Calculated properties

Within r2SCAN on HSE06 geometries, O incorporated on the P sublattice next to Si incorporated on the Ga sublattice in GaP (charge +1, spin 1/2, about Cs symmetry, nucleus: P with 4 Ga at 2.33 to 2.38 Å, 2.33 Å from the atom with the most spin, mean of 2 alike) (remark: this charge is never the stable one) is found to have a N↑ − N↓ in the atom's Voronoi cell of 0.034 electrons.
An O atom (bonded to 2 In and 2 Ga; 2.72 Å from the defect) at an O vacancy (charge 0; the missing O was bonded to 2 In and 2 Ga; nearest metals Ga at 1.6 Å, In at 2.1 Å, Ga at 2.2 Å, In at 2.4 Å and Ga at 3.4 Å) in amorphous In-Ga oxide (In:Ga = 2:1) was studied in LAK on r2SCAN geometries (remark: such values missed their lab check; a learned potential made the glass; the structure isn't a minimum in HSE06), where its ¹⁷O C_Q equals 4.38 MHz.